BCaF4NaO4S [I-4m2, No. 119] by r²SCAN+rVV10 => shear elastic modulus 24 GPa, modulus of elasticity 64 GPa